DFT results

At the PBE0 level, CoAlO3 (space group R3c) shows a theoretical smallest direct band-gap energy Eg,dir of 4.67 eV, a density of 5.28 g/cc and a formation energy ΔEcp relative to the most competing phases of 44 meV per atom.
According to HSE06, ZnGaAlSiAs4 (space group P-421m) has a theoretical electronic band gap of 1.90 eV.
According to HSE06, as a correction to r2SCAN+rVV10, the (101) face of BiScO4 (space group P2/c) (remark: about 1.3 eV less on a face of like energy) has an ionization potential from the HSE06 hybrid functional of 8.01 eV and a HSE06 electron affinity of the most stable surface of 5.38 eV.
According to HSE06, Cu4Si5O12 (space group P-42_1c) (non-spin-polarized) has a volume per atom of 16.5 Å3/atom.
According to r²SCAN, TiReCo2 (space group Fm-3m) has an E_f of -0.17 eV atom⁻¹.
At the a learned potential, on a structure that the potential relaxed and DFT didn't level, ScZrC (space group R3) shows a mean atomic volume of the structure optimised with a machine-learned potential and not with DFT of 16.88 Å3/atom, a ΔEf with both energy and relaxation from an ML potential instead of DFT of -0.521 eV atom⁻¹ and a MLIP energy above competing phases (MLIP-relaxed structure, no DFT relaxation) of 184 meV per atom.
At the r²SCAN level, Zr20Sb12N3I (space group P-31m) shows a volume per atom of 20.8 Å3/atom.
According to r²SCAN, Pt2SnSb (space group P2_1/m) has a net magnetization of 0.00 μ_B/atom.